Calculated properties

- InCs2Cl5 in I4mm: DFT (PBEsol) (remark: without LO-TO splitting) highest optical phonon frequency at Γ 312 1/cm